DFT results

With r2SCAN+rVV10 with HSE06 band edges, we obtain for orthorhombic RuSb2(101) deposited on cubic Sc2O3(100) a valence offset (film less substrate) of 3.07 eV and a conduction offset (film less substrate) of -2.10 eV.
Calculations on SiC(110) [F-43m] deposited on eulytite-type Bi4Ge3O12(110) with r2SCAN+rVV10 with HSE06 band edges yield a valence offset (film less substrate) of 1.67 eV.